Simulation summary

Formula & Symmetry & System & Theory & Result \\
\hline
MgPb6S7 & C2/m & (0 0 1) face, 9.1 Å film & MS0 & computed minimum direct band gap 1.620 eV \\
Cr4V5Zn & P4/mmm & - & r2SCAN & density of states within about 0.2 eV of the Fermi energy 0.838 states/eV per atom \\